CdSbS2Br (space group C2/m), Na atom occupying a Cd lattice site (next to 4 Br and 2 S), 1 in 6 by WC (remark: doubtful: it includes the strain energy of another functional's geometry) -> substitution energy E_sub -0.1 eV
Ge3Si7 (space group Cm), Sn atom occupying a Ge lattice site (site 1 of 3), 1 in 9 by rev-vdW-DF2 -> substitution energy E_sub 0.5 eV
CuPt-ordered In2AsSb, Ga atom occupying an In lattice site (next to 3 As and 1 Sb), 1 in 14 by DFT-PBEsol -> substitution energy E_sub 0.1 eV
MoSeTe (space group P-6m2), Bi substituting for Mo (next to 6 Te), 1 in 8 by SevenNet-l3i5+D3(BJ) (machine-learned potential) -> substitution energy E_sub 2.9 eV
In2SeS, Te atom occupying a Se lattice site in a sheet, 1 in 9 by DFT-PBE -> substitution energy E_sub 0.5 eV
NiCoSi2 (space group Pmc2_1), As atom occupying a Si lattice site (next to 4 Co, 2 Ni and 2 Si), 1 in 16 by DFT-PBEsol -> substitution energy E_sub 0.6 eV
A15 Nb3Ge, Al atom occupying a Ge lattice site, 1 in 8 by PET-OMat-S (machine-learned potential) -> substitution energy E_sub 0.4 eV
PtTe2 (space group P-3m1), I atom occupying a Te lattice site, 1 in 18 by r2SCAN+D3(BJ) -> substitution energy E_sub 0.5 eV
Ta6CN2 (space group P-31m), S atom occupying a N lattice site, 1 in 6 by DFT-PBEsol (remark: doubtful: it includes the strain energy of another functional's geometry) -> substitution energy E_sub 3.3 eV
Ga2FeS4, Sb atom occupying a Fe lattice site in a sheet, 1 in 4 by PET-OMat-S (machine-learned potential) -> substitution energy E_sub 0.6 eV
CsAl3 (space group F222), Pb substituting for Al (4-fold site), 1 in 18 by PET-OMat-S (machine-learned potential) -> substitution energy E_sub -0.1 eV
β-Si3N4 (space group P6_3/m), O atom occupying a N lattice site (site 1 of 2), 1 in 16 by DFT-PBEsol (remark: doubtful: it includes the strain energy of another functional's geometry) -> substitution energy E_sub 1.2 eV
W4S7Te (space group P3m1), P atom occupying a S lattice site (site 2 of 7), 1 in 21 by SevenNet-l3i5 (machine-learned potential) (remark: doubtful: it includes the strain energy of another functional's geometry) -> substitution energy E_sub 1.2 eV
Sn4Pb2Se3Te3 (space group P2/m), Ga atom occupying a Pb lattice site (next to 2 Se and 4 Te), 1 in 4 by DFT-PBEsol -> substitution energy E_sub 0.4 eV
Zn2CdS3 (space group R3), Hg atom occupying a Zn lattice site (site 2 of 2), 1 in 8 by DFT-PBE -> substitution energy E_sub 1.4 eV
AgMnPO4 (space group P-1), Si substituting for P (site 1 of 2), 1 in 4 by TPSS (remark: doubtful: it includes the strain energy of another functional's geometry) -> substitution energy E_sub -1.0 eV